AlP3O9 (aluminium metaphosphate) (space group P-3c1, no. 165) / r²SCAN shifted to the HSE06 gap / direct absorption onset at α = 1 μm⁻¹: 8.93 eV / theoretical offset of the absorption onset above the band gap: 1.17 eV / direct absorption onset at α = 10 μm⁻¹: 9.75 eV / direct contribution to the absorption coefficient at 589 nm: 0.00 per μm / limiting efficiency of a 0.5-micrometre-thick solar cell based on the direct absorption spectrum: 0.0 %
Rb3CeAc3O8 (space group R-3m) / r²SCAN shifted to the HSE06 gap / direct absorption onset at α = 1 μm⁻¹: 4.55 eV / theoretical offset of the absorption onset above the band gap: 0.37 eV / direct absorption onset at α = 10 μm⁻¹: 4.75 eV / direct contribution to the absorption coefficient at 589 nm: 0.00 per μm / limiting efficiency of a 0.5-micrometre-thick solar cell based on the direct absorption spectrum: 0.0 %
C12H14ClNO2S (space group P-1, no. 2) / r²SCAN+rVV10 shifted to the HSE06 gap / direct absorption onset at α = 1 μm⁻¹: 4.11 eV / theoretical offset of the absorption onset above the band gap: 0.10 eV / direct absorption onset at α = 10 μm⁻¹: 4.13 eV / direct contribution to the absorption coefficient at 589 nm: 0.00 per μm / limiting efficiency of a 0.5-micrometre-thick solar cell based on the direct absorption spectrum: 0.0 %
AlTaO4 (aluminium tantalate) (space group I41/a, no. 88) / r²SCAN shifted to the HSE06 gap / direct absorption onset at α = 1 μm⁻¹: 5.33 eV / theoretical offset of the absorption onset above the band gap: 0.04 eV / direct absorption onset at α = 10 μm⁻¹: 5.39 eV / direct contribution to the absorption coefficient at 589 nm: 0.00 per μm / limiting efficiency of a 0.5-micrometre-thick solar cell based on the direct absorption spectrum: 0.0 %
Cu2(PO4)F (space group C2/c, no. 15) / r²SCAN shifted to the HSE06 gap / direct absorption onset at α = 1 μm⁻¹: 3.97 eV / theoretical offset of the absorption onset above the band gap: 0.01 eV / direct absorption onset at α = 10 μm⁻¹: 4.16 eV / direct contribution to the absorption coefficient at 589 nm: 0.00 per μm / limiting efficiency of a 0.5-micrometre-thick solar cell based on the direct absorption spectrum: 0.0 %
C32H30Ag2N4O8 (space group P-1, no. 2) / r²SCAN+rVV10 shifted to the HSE06 gap / direct absorption onset at α = 1 μm⁻¹: 3.25 eV / theoretical offset of the absorption onset above the band gap: 0.49 eV / direct absorption onset at α = 10 μm⁻¹: 4.26 eV / direct contribution to the absorption coefficient at 589 nm: 0.00 per μm / limiting efficiency of a 0.5-micrometre-thick solar cell based on the direct absorption spectrum: 3.4 %
KFe(NO3)(PO4) (space group P-1, no. 2) / r²SCAN+U shifted to the HSE06 gap / direct absorption onset at α = 1 μm⁻¹: 4.02 eV / theoretical offset of the absorption onset above the band gap: 0.07 eV / direct absorption onset at α = 10 μm⁻¹: 4.38 eV / direct contribution to the absorption coefficient at 589 nm: 0.00 per μm / limiting efficiency of a 0.5-micrometre-thick solar cell based on the direct absorption spectrum: 0.0 %
KAgPdF6 (space group P312, no. 149) / r²SCAN shifted to the HSE06 gap / direct absorption onset at α = 1 μm⁻¹: 2.89 eV / theoretical offset of the absorption onset above the band gap: 0.05 eV / direct absorption onset at α = 10 μm⁻¹: 2.90 eV / direct contribution to the absorption coefficient at 589 nm: 0.00 per μm / limiting efficiency of a 0.5-micrometre-thick solar cell based on the direct absorption spectrum: 3.9 %
KSb(CO3)2 (space group C2/c, no. 15) / r²SCAN shifted to the HSE06 gap / direct absorption onset at α = 1 μm⁻¹: 5.97 eV / theoretical offset of the absorption onset above the band gap: 0.15 eV / direct absorption onset at α = 10 μm⁻¹: 6.10 eV / direct contribution to the absorption coefficient at 589 nm: 0.00 per μm / limiting efficiency of a 0.5-micrometre-thick solar cell based on the direct absorption spectrum: 0.0 %
Fe(HF2)F2 (space group C2/c, no. 15) / r²SCAN+U+rVV10 shifted to the HSE06 gap / direct absorption onset at α = 1 μm⁻¹: 5.24 eV / theoretical offset of the absorption onset above the band gap: 0.06 eV / direct absorption onset at α = 10 μm⁻¹: 5.51 eV / direct contribution to the absorption coefficient at 589 nm: 0.00 per μm / limiting efficiency of a 0.5-micrometre-thick solar cell based on the direct absorption spectrum: 0.0 %
C8H8Br2O2 (space group P21/c) / r²SCAN+rVV10 shifted to the HSE06 gap / direct absorption onset at α = 1 μm⁻¹: 4.08 eV / theoretical offset of the absorption onset above the band gap: 0.00 eV / direct absorption onset at α = 10 μm⁻¹: 4.22 eV / direct contribution to the absorption coefficient at 589 nm: 0.00 per μm / limiting efficiency of a 0.5-micrometre-thick solar cell based on the direct absorption spectrum: 0.0 %
KAcSnS4 (space group P21/m, no. 11) / r²SCAN+rVV10 shifted to the HSE06 gap / direct absorption onset at α = 1 μm⁻¹: 3.34 eV / theoretical offset of the absorption onset above the band gap: 0.12 eV / direct absorption onset at α = 10 μm⁻¹: 4.00 eV / direct contribution to the absorption coefficient at 589 nm: 0.00 per μm / limiting efficiency of a 0.5-micrometre-thick solar cell based on the direct absorption spectrum: 1.9 %
RaZn2O3 (space group I4/mmm) / r²SCAN shifted to the HSE06 gap / direct absorption onset at α = 1 μm⁻¹: 3.47 eV / theoretical offset of the absorption onset above the band gap: 0.84 eV / direct absorption onset at α = 10 μm⁻¹: 4.63 eV / direct contribution to the absorption coefficient at 589 nm: 0.00 per μm / limiting efficiency of a 0.5-micrometre-thick solar cell based on the direct absorption spectrum: 1.1 %
BaDy2CoO5 (space group Pnma) / r²SCAN+U shifted to the HSE06 gap (remark: 4f levels left out) / direct absorption onset at α = 1 μm⁻¹: 3.98 eV / theoretical offset of the absorption onset above the band gap: 0.13 eV / direct absorption onset at α = 10 μm⁻¹: 5.25 eV / direct contribution to the absorption coefficient at 589 nm: 0.00 per μm / limiting efficiency of a 0.5-micrometre-thick solar cell based on the direct absorption spectrum: 0.0 %
BaEuI4 (space group C2/c, no. 15) / r²SCAN+rVV10 shifted to the HSE06 gap / direct absorption onset at α = 1 μm⁻¹: 3.75 eV / theoretical offset of the absorption onset above the band gap: 0.06 eV / direct absorption onset at α = 10 μm⁻¹: 3.86 eV / direct contribution to the absorption coefficient at 589 nm: 0.00 per μm / limiting efficiency of a 0.5-micrometre-thick solar cell based on the direct absorption spectrum: 0.4 %
SnN2F2 (space group Cm, no. 8) / r²SCAN+rVV10 shifted to the HSE06 gap / direct absorption onset at α = 1 μm⁻¹: 4.78 eV / theoretical offset of the absorption onset above the band gap: 0.70 eV / direct absorption onset at α = 10 μm⁻¹: 4.86 eV / direct contribution to the absorption coefficient at 589 nm: 0.00 per μm / limiting efficiency of a 0.5-micrometre-thick solar cell based on the direct absorption spectrum: 0.0 %